{"formula": "α-cristobalite SiO₂(101) with a single-silanol density of 4.9 nm⁻²", "case": "band of the bend of CH bonded to two C and Ru (mixed with the C-C stretch of CH bonded to two C and Ru; the highest in wavenumber of 5 such; 2 modes per cell) at the reacting site before the step O-Ru(C5H5)* + H2O + H2O → O-Ru(OH)* + CpH + H2O (earlier: RuCp2 binds at O-H and loses Cp as CpH), cell area 1.6 nm²", "xc": "PBEsol", "remark": "such values missed their lab check in r2SCAN+rVV10", "harmonic vibrational frequency (intensity-weighted average) [1/cm]": 1378}